Crystal & Symmetry & System & observed & Method & Remark & Result \\
\hline
rhombohedral YInGa$_{2}$O$_{6}$ & R3 & constrained to the ScInGa$_{2}$O$_{6}$ lattice & - & GGA-PBE & - & calculated direct band gap 2.850 eV \\
zinc-blende AlP & - & +1.6% isotropic strain within the (001) plane & - & PBE+D3(BJ) & - & volume per atom 20.6 Å3/atom \\
HfO2 & Pa-3 & - & - & GGA-PBE & - & lowest ω$_{opt}$(Γ) (< 0 if imaginary) -126.3 cm-1 \\
trigonal MoSnTe$_{4}$ & P3m1 & - & - & r²SCAN & doubtful: it includes the strain energy of another functional's geometry & formation energy from the elements 0.00 eV/atom \\
orthorhombic SrCa$_{3}$Zn$_{2}$P$_{4}$ & Amm2 & - & - & PET-MAD-S 1.6 (machine-learned potential) & - & volume per atom 26.8 Å3/atom \\
cubic ordered GaP$_{0.5}$As$_{0.5}$ & F$\bar{4}$3m & - & - & SevenNet-0 (machine-learned potential) & - & volume per atom 22.2 Å3/atom \\
HfZrN2 & C2/m & +1.2% shear strain between [100] and [010] & - & GGA-PBEsol & - & density of electronic states g(E) within roughly 0.2 eV on either side of the Fermi level 0.249 states/eV per atom; E$_{strained}$ − E$_{unstrained}$ 0.752 meV atom⁻¹; shearing stress (τ) 1.738 GPa \\
fcc Pd & - & - & shear modulus 44 GPa (fcc), Young's modulus 117 GPa (fcc), C11 226.51 GPa (single crystal, 220 K), C12 174.15 GPa (single crystal, 220 K) & GGA-PBE & - & density of electronic states g(E) within roughly 0.2 eV on either side of the Fermi level 2.226 states/eV per atom; mean Fermi speed 2.759 10⁵ m/s; Hill shear modulus 42.82 GPa; modulus of elasticity (Hill average) 118.4 GPa; single-crystal elastic constant C11 200.6 GPa; single-crystal elastic constant C12 152.8 GPa \\
orthorhombic CdSnO$_{3}$ & Pnma & - & - & PBE+D3(BJ) & - & ΔE (vs. Cm phase) -93.17 meV atom⁻¹ \\
orthorhombic Fe$_{2}$PtPdNi$_{4}$ & Pmmm & - & - & EAM (force field) & - & volume per atom 11.9 Å3/atom \\
ZrSiC2 & P63mc & - & - & HSE & - & calculated E$_{g}$ 1.27 eV \\
orthorhombic NbMoSi$_{4}$ & Cmmm & - & - & GGA-PBEsol & - & lowest ω$_{opt}$(Γ) (< 0 if imaginary) 182.2 cm-1 \\